We ran r2SCAN+rVV10 on TlCu3S2 in P-3m1 and found that its heat of formation is -0.24 eV atom⁻¹. In the lab, TlCu3S2 (C2/m) shows a formation enthalpy of -0.275 eV/atom (298 K, EMF).